First-principles data

Within GGA-PBE, Al4P2AsSb (space group Pmm2) is found to have a longitudinal acoustic velocity (polycrystalline average) of 6.134 km s⁻¹, a S-wave velocity of the polycrystalline material of 3.506 km s⁻¹ and a θ$_{D}$ from elastic constants of 404.3 K.
Within PBE0@PBE, a (010)-oriented monoclinic Ga$_{2}$S$_{3}$ surface (t$_{film}$ = 9.5 Å) is found to have an ionisation energy of 7.20 eV.
$\mathrm{Al_{Pb}}$ in TiPb$_{2}$S$_{6}$ (space group P$\bar{3}$m1, #164) (sublattice concentration 1/8) was studied in LDA (remark: doubtful: it includes the strain energy of another functional's geometry), where its energy of substitution equals -2.33 eV.
Mg2ZnO3 (space group Immm) was studied in SevenNet-l3i5 (machine-learned potential), where its enthalpy of formation equals -2.24 eV per atom.
a (100)-oriented KLaTi$_{2}$O$_{6}$ surface (space group I$\bar{4}$2m, #121) (t$_{film}$ = 8.3 Å) was studied in LDA, where its electron affinity equals 4.10 eV.
PdNiGe$_{2}$ (space group P2$_{1}$/m, #11) was studied in GGA-PBE, where its volume equals 15.4 Å³/atom.
tetragonal LaC2 (space group I4/mmm) was studied in PBE+D3 (remark: doubtful: it includes the strain energy of another functional's geometry), where its enthalpy of formation equals -0.22 eV per atom. Measurements on LaC2 (I4/mmm) find a formation enthalpy of -17 kcal/mol, or -0.246 eV/atom (298 K).
Within PW91, Sn$_{2}$GeSi$_{21}$ (space group Cm, #8) (remark: doubtful: it includes the strain energy of another functional's geometry) is found to have a mixing energy relative to SnSi$_{7}$ and GeSi$_{7}$ in the Cm structure of -1.612 meV/atom.
$\mathrm{P_{N}}$ (next to 2 Nb and 4 Ta) in Nb$_{2}$TaCN$_{2}$ (space group I4mm, #107) (sublattice concentration 1/10) was studied in r²SCAN, where its lattice parameter along the a axis equals 3.171 Å, its cell parameter along the c axis equals 13.56 Å, its doped-site bond distance d$_{avg}$, averaged over the 6 nearest neighbours equals 2.464 Å and its relative change in volume per atom equals 3.571 %.
Within GGA-PBE, Hf$_{2}$TiN$_{3}$ (space group P$\bar{3}$m1, #164) is found to have a near-Fermi-level density of states (DOS, window half-width ≈ 0.2 eV) of 0.349 states/eV per atom.
The (0001) surface of hcp Fe (space group P63/mmc) (3.8 Å film) was studied in PET-MAD-S 1.6 (machine-learned potential), where its specific surface energy equals 3.04 J m-2. As measured, Fe (bcc, Im-3m) has a mean surface energy of 2.1 J/m².
Within optB88-vdW, $\mathrm{Zn_{Al}}$ (9-fold site) in Mn$_{3}$Ir$_{2}$Al$_{3}$ (space group P$\bar{6}$m2, #187) (8.33% Zn substitution) (remark: doubtful: the average over energy may be far from the value at the Fermi level itself, and can even change the other way) is found to have a spin polarization around the Fermi energy of -15.98 %.
Within SCAN, a (11-20) film of AlB2 (about 8 Å thick, with W for the outermost Al) is found to have a near-Fermi-level density of states (DOS, window half-width ≈ 0.2 eV) of 0.227 states/eV per atom.
A two-dimensional crystal of MgSn$_{5}$O$_{6}$ (space group Pmm2, #25) (1-layer slab) was studied in PBEsol+D3, where its theoretical direct band gap equals 2.732 eV.
Within PBE0@PBE, a (110)-oriented Ta$_{2}$O$_{5}$ surface (space group Cmmm, #65) (t$_{film}$ = 11.0 Å) is found to have an ionisation energy of 8.08 eV.
Within GGA-PBEsol, a (11$\bar{2}$0)-oriented MgZn$_{3}$O$_{4}$ surface (space group P3m1, #156) (t$_{film}$ = 8.1 Å) is found to have an ionisation energy of 5.86 eV.
The (11-20) surface of Ba2N (space group R-3m) (9.8 Å film) was studied in GGA-PBEsol, where its near-Fermi-level density of states (DOS, window half-width ≈ 0.2 eV) equals 0.450 states/eV per atom.
Si$_{3}$C (space group P3m1, #156) was studied in LDA, where its near-Fermi-level density of states (DOS, window half-width ≈ 0.2 eV) equals 0.217 states/eV per atom and its avg. Fermi velocity v$_{F}$ equals 4.895 10⁵ m/s.
Within vdW-DF-cx, a two-dimensional crystal of MoSeTe (space group P$\bar{3}$m1, #164) (4-layer-thick film) is found to have an ionisation energy of 4.22 eV.
$\mathrm{Ag_{Ru}}$ (8-fold site) in Ru$_{3}$Ga$_{4}$ (space group C2/m, #12) (16.7% Ag-doped, under -0.5% (100) epitaxial strain) was studied in GGA-PBEsol, where its near-Fermi-level density of states (DOS, window half-width ≈ 0.4 eV) equals 0.647 states/eV per atom.
Within r²SCAN, Th$_{2}$FeReB$_{8}$ (space group Amm2, #38) is found to have a calculated density of 9.993 g/cm3, a ⟨d$_{NN}$⟩ of 2.018 Å, a lattice parameter along the a axis of 3.706 Å, a lattice parameter b of 9.547 Å, a cell parameter along the c axis of 7.446 Å and an average distance from Re to its 11 nearest neighbors of 2.409 Å.
a (11$\bar{2}$0)-oriented In$_{2}$Ga$_{2}$As$_{3}$Sb surface (space group R3m, #160) (t$_{film}$ = 10.6 Å) was studied in GGA-PBEsol, where its ionisation energy equals 4.80 eV.
$\mathrm{P_{C}}$ in TaWCN (space group Pmm2, #25) (sublattice concentration 1/8) was studied in r²SCAN (remark: doubtful: the average over energy may be far from the value at the Fermi level itself, and can even change the other way), where its near-Fermi-level density of states (DOS, window half-width ≈ 0.4 eV) equals 0.088 states/eV per atom.
a (11$\bar{2}$0)-oriented NaYF$_{4}$ surface (space group R$\bar{3}$m, #166) (t$_{film}$ = 3.8 Å) was studied in LDA, where its ⟨d$_{NN}$⟩ equals 2.125 Å, its vertical distance between the film's topmost and bottommost nuclei equals 2.375 Å and its shortest interatomic distance equals 2.089 Å.